1. zinc-blende Ge$_{0.5}$Si$_{0.5}$ [F$\bar{4}$3m, #216], point defect Ni$_{\mathrm{i}}$, ordered model, neutral, 1e20 defects/cm³: r2SCAN + T-matrix and Boltzmann transport (remark: this method missed its lab check; the real, disordered material conducts heat much less well; rough, as an atom is too loosely held to be harmonic) lattice thermal conductivity at 300 K (free paths limited by boundaries to 20 nm) 8.11 W/(m K), lattice thermal conductivity at 300 K (free paths limited by boundaries to 100 nm) 17.1 W/(m K), lattice thermal conductivity at 300 K (free paths limited by boundaries to 1000 nm) 31.3 W/(m K)
2. 3C-SiC [F-43m], interstitial Ta, charge +3, no free-carrier scattering: HSE06 (partly with r2SCAN force constants) + T-matrix and Boltzmann transport (remark: the same calculation in r2SCAN missed its lab check on dopants that give free carriers; the defect's scattering is probably a little low; may not be converged in the phonon mesh; from a small supercell, whose images affect the defect strongly; rough, as a distortion around the defect is nearly unstable) lattice thermal conductivity at 300 K (1e17 defects/cm³) 534 W/(m K), lattice thermal conductivity at 300 K (1e18 defects/cm³) 485 W/(m K), lattice thermal conductivity at 300 K (1e19 defects/cm³) 319 W/(m K), lattice thermal conductivity at 300 K (1e20 defects/cm³) 113 W/(m K)
3. rhombohedral indium gallium zinc oxide [R3m, #160], point defect F$_{\mathrm{i}}$, ordered model, charge -1, no free-carrier scattering, averaged over directions: PBEsol (partly with r2SCAN force constants) + T-matrix and Boltzmann transport (remark: the same calculation in r2SCAN missed its lab check on dopants that give free carriers; the defect's scattering is probably a little low; the real, disordered material conducts heat much less well) lattice thermal conductivity at 300 K (1e17 defects/cm³) 23.2 W/(m K), lattice thermal conductivity at 300 K (1e18 defects/cm³) 23.2 W/(m K), lattice thermal conductivity at 300 K (1e19 defects/cm³) 22.8 W/(m K), lattice thermal conductivity at 300 K (1e20 defects/cm³) 19.9 W/(m K), lattice thermal conductivity at 300 K (1e21 defects/cm³) 12.3 W/(m K)
4. beta-gallium(III) oxide [C2/m, #12], point defect Ge$_{\mathrm{Ga}}$, tetrahedral Ga site, charge +1, no free-carrier scattering, 1e20 defects/cm³, axes b < c < a: r2SCAN + T-matrix and Boltzmann transport (remark: this method missed its lab check on dopants that give free carriers; the defect's scattering is probably a little low) lattice thermal conductivity at 300 K (along a) 14.0 W/(m K), lattice thermal conductivity at 300 K (along b) 22.5 W/(m K), lattice thermal conductivity at 300 K (perpendicular to a and b) 18.0 W/(m K)
5. wurtzite beryllia, point defect Li$_{\mathrm{i}}$, charge +1, no free-carrier scattering, 1e20 defects/cm³, averaged over directions: HSE06 (partly with r2SCAN force constants) + T-matrix and Boltzmann transport (remark: the same calculation in r2SCAN missed its lab check on dopants that give free carriers; the defect's scattering is probably a little low) lattice thermal conductivity at 300 K (with only the defect's force-constant change, as if it had no mass) 270 W/(m K)
6. alpha-aluminum oxide, vacant O lattice site, charge +2, no free-carrier scattering, 1e20 defects/cm³, averaged over directions: HSE06 (partly with r2SCAN force constants) + T-matrix and Boltzmann transport (remark: the same calculation in r2SCAN missed its lab check on dopants that give free carriers; the defect's scattering is probably a little low; a lower structure may have been missed; this charge state may not be the stable one) lattice thermal conductivity at 300 K (free paths limited by boundaries to 20 nm) 11.0 W/(m K), lattice thermal conductivity at 300 K (free paths limited by boundaries to 100 nm) 17.7 W/(m K), lattice thermal conductivity at 300 K (free paths limited by boundaries to 1000 nm) 26.0 W/(m K)
7. wurtzite aluminum nitride [P6$_3$mc, #186], point defect Zr$_{\mathrm{Al}}$, neutral, 1 unpaired electron, 1e20 defects/cm³: r2SCAN + T-matrix and Boltzmann transport (remark: this method missed its lab check; leaves out scattering by the defect's spin or reorientation; the change in the bonds probably reaches beyond the atoms calculated; the force constants are rough) lattice thermal conductivity at 300 K (perpendicular to c) 84.4 W/(m K), lattice thermal conductivity at 300 K (along c) 99.1 W/(m K)
8. diamond cubic silicon [Fd$\bar{3}$m, #227], point defect Mg$_{\mathrm{Si}}$, charge -2, no free-carrier scattering, 1e20 defects/cm³: PBEsol (partly with r2SCAN force constants) + T-matrix and Boltzmann transport (remark: the same calculation in r2SCAN missed its lab check on dopants that give free carriers) lattice thermal conductivity at 300 K (free paths limited by boundaries to 20 nm) 11.2 W/(m K), lattice thermal conductivity at 300 K (free paths limited by boundaries to 100 nm) 20.7 W/(m K), lattice thermal conductivity at 300 K (free paths limited by boundaries to 1000 nm) 34.3 W/(m K)
9. cubic BAs [F-43m], N on As's site, charge -1, 1 unpaired electron, N relaxed off the site, no free-carrier scattering: PBEsol (partly with r2SCAN force constants) + T-matrix and Boltzmann transport (remark: the same calculation in r2SCAN missed its lab check on dopants that give free carriers; leaves out scattering by the defect's spin or reorientation; from a small supercell, whose images affect the defect strongly) lattice thermal conductivity at 300 K (1e17 defects/cm³) 1230 W/(m K), lattice thermal conductivity at 300 K (1e18 defects/cm³) 1060 W/(m K), lattice thermal conductivity at 300 K (1e19 defects/cm³) 488 W/(m K), lattice thermal conductivity at 300 K (1e20 defects/cm³) 138 W/(m K), lattice thermal conductivity at 300 K (1e21 defects/cm³) 47.3 W/(m K)
10. bixbyite In2O3 [Ia-3], interstitial H, charge +1, no free-carrier scattering: PBEsol (partly with r2SCAN force constants) + T-matrix and Boltzmann transport (remark: the same calculation in r2SCAN missed its lab check on dopants that give free carriers; the defect's scattering is probably a little low) lattice thermal conductivity at 300 K (1e17 defects/cm³) 12.8 W/(m K), lattice thermal conductivity at 300 K (1e18 defects/cm³) 12.8 W/(m K), lattice thermal conductivity at 300 K (1e19 defects/cm³) 12.7 W/(m K), lattice thermal conductivity at 300 K (1e20 defects/cm³) 12.1 W/(m K), lattice thermal conductivity at 300 K (1e21 defects/cm³) 9.32 W/(m K)
11. C [Fd-3m], Zr on C's site, neutral, 1e20 defects/cm³: r2SCAN + T-matrix and Boltzmann transport (remark: this method missed its lab check) lattice thermal conductivity at 300 K (free paths limited by boundaries to 20 nm) 57.9 W/(m K), lattice thermal conductivity at 300 K (free paths limited by boundaries to 100 nm) 140 W/(m K), lattice thermal conductivity at 300 K (free paths limited by boundaries to 1000 nm) 234 W/(m K)
12. tetragonal rutile stannic oxide, point defect H$_{\mathrm{i}}$, charge +1, no free-carrier scattering, averaged over directions: r2SCAN + T-matrix and Boltzmann transport (remark: this method missed its lab check on dopants that give free carriers; the defect's scattering is probably a little low) lattice thermal conductivity at 300 K (1e17 defects/cm³) 47.1 W/(m K), lattice thermal conductivity at 300 K (1e18 defects/cm³) 47.1 W/(m K), lattice thermal conductivity at 300 K (1e19 defects/cm³) 46.5 W/(m K), lattice thermal conductivity at 300 K (1e20 defects/cm³) 41.9 W/(m K), lattice thermal conductivity at 300 K (1e21 defects/cm³) 25.8 W/(m K)